We ran DFT (r2SCAN) on monoclinic Sr2InTaO6 (space group C2/m, no. 12) and found that its minimum pair distance r_min around In sites is 2.150 Å.